Simulation summary

PBEsol + defect scattering theory gives off-center O on Al's site in tetragonal Al₃Ti in I4/mmm (Al 2b site, D0_22 structure) (remark: not checked against measurements) a Δρ_0,avg/c in the dilute limit of 31.1 μΩ cm per at.%.
r²SCAN-D4//ωB97X-D3(BJ) gives the gas-phase dissociative ionization e⁻ + HfCp2Me → HfCpMe⁺ + Cp + 2 e⁻ (remark: not checked against measurements) a thermochemical threshold E_th(0 K) of 10.56 eV.
r²SCAN+rVV10 gives polar o-ZrO₂ with 6.25% of the cations replaced by Be and 3.12% of the O sites left vacant as compensation (unstressed, disorder represented by a single Zr₃₀Be₂O₆₂ quasirandom cell) a unit-cell volume per cation site of 33.92 Å³ and a ⟨δ_polar⟩ of the anions from fluorite sites of 0.225 Å.
ωB97X-D3(BJ) predicts that the gas-phase reaction Si(CH3)2(N(CH3)2)2 + HOSiH2OSiH2OH → Si(CH3)2(N(CH3)2)(OSiH2OSiH2OH) + HN(CH3)2 (second reactant: a molecular model of a pair of neighbouring silanols; surface modeled: silica) has a r_Si–O (new bond in product 1) of 1.64 Å, a Si–O Mayer bond order in the first product (new bond) of 1.11, a first-product Hirshfeld net charge on the reaction-site Si of 0.48 e, a newly formed H–N bond distance in product 2 of 1.01 Å and a second-product Mayer bond order for the newly created H–N bond of 0.98.
harmonic transition-state theory on rev-vdW-DF2 gives CH₃N(ads) → CH₃(ads) + N(ads) on Al-terminated Al₃Ta(110) (remark: this method missed its lab check on barriers) a log10 of the forward rate constant in s⁻¹ at 200 °C of -7.3, a log10 of the forward rate constant in s⁻¹ at 300 °C of -3.6, a log10 of the forward rate constant in s⁻¹ at 400 °C of -1.0 and a log10 of the backward rate constant in site⁻¹ s⁻¹ at 300 °C and unit coverages of -2.7.
ωB97X-D3(BJ) gives gaseous Si(NMe2)(OMe) (name: (dimethylamido)(methoxo)silicon) a ZPE of 3.440 eV.
r²SCAN+rVV10 predicts that a free-standing (1̄11) slab of monoclinic (P21/c) Hf₀.₅Zr₀.₅O₂ with 5 cation layers (alternating planes of hafnium and zirconium, 2 by 1 cell, pristine surfaces) (remark: the same calculation in HSE06 missed its lab check; the k-mesh can miss a band edge) has an IP (bulk VBM, average of both sides) of 7.21 eV.
HSE06-D3(BJ)//r²SCAN+rVV10 with a ωB97M-V cluster correction gives the reaction Si (second layer) + Ge (top layer) → Si (top layer) + Ge (second layer) (direct exchange between the top two layers; the two bonded atoms swap places directly, with no adatom or vacancy to help) on H-covered Ge(001)-2×1 (2.56 nm² cell) (remark: not checked against measurements) a reaction energy of -0.15 eV.
HISS predicts that a-In-Ga-Zn-O (In:Ga:Zn = 3:2:1) containing an O_i defect (at a site where it rests at charge 0 as a peroxide ion, with O bonded to In at 2.13 Å, and O bonded to In at 2.26 Å, In at 2.36 Å, In at 2.37 Å) (remark: a learned potential made the glass; not checked against measurements, and a related check on crystals missed; a single hole may be bound too weakly; one site in one model) has a U_eff of -1.80 eV.
PBEsol (partly with r²SCAN force constants) + T-matrix and Boltzmann transport gives V on Ga's site in zinc-blende GaP in F-43m (neutral, 2 unpaired electrons, 1e20 defects/cm³) (remark: the same calculation in r2SCAN missed its lab check; leaves out scattering by the defect's spin or reorientation; from a small supercell, whose images affect the defect strongly) an average phonon-defect scattering rate at 0.5 THz due to the mass difference only of 0.00080 ns⁻¹, an average phonon-defect scattering rate at 1 THz due to the mass difference only of 0.014 ns⁻¹, an average phonon-defect scattering rate at 1.5 THz due to the mass difference only of 0.091 ns⁻¹, an average phonon-defect scattering rate at 2 THz due to the mass difference only of 0.44 ns⁻¹ and an average phonon-defect scattering rate at 3 THz due to the mass difference only of 7.3 ns⁻¹.
r²SCAN+rVV10//rev-vdW-DF2 predicts that the reaction HiPr-amd* → iPr-amd* + H* on Al/Co-terminated CoAl(110) (HiPr-amd: N,N'-diisopropylacetamidine, iPr-amd: N,N'-diisopropylacetamidinate) (remark: the same calculation in rev-vdW-DF2 missed its lab check; the program warned about an electronic state; the slab's lower magnetic state isn't used) has a reaction barrier measured from the adsorbed reactant of 0.69 eV.
HSE06 on r²SCAN geometries gives a Zn atom (bonded to 4 O; 3.61 Å from the defect) at interstitial H (charge -1; as H on metal; nearest metals Zn at 1.7 Å, In at 1.9 Å, Ga at 2.9 Å, In at 3.1 Å and Ga at 3.5 Å) in a-InGaZnO₄ model prepared by cooling at 270 K/ps (remark: such values missed their lab check; a learned potential made the glass; usually not the lowest form at this charge; includes a lasting rearrangement of the glass) a ⁶⁷Zn quadrupolar coupling constant C_Q of 43.0 MHz.